Q: What does rVV10 give for vanadium replacing Mo in Mo2Se8TaW (Imm2) (substituted fraction x = 1/4)?
A: The density of states within about 0.4 eV of the Fermi energy is 0.477 states/eV per atom.

Task: estimate the GGA-PBEsol result for a neutral vacant S site (site 1 of 2) in K2PdS2 (Cmc21) (30 atoms per supercell, pure elements as reference).
Answer: formation energy 2.56 eV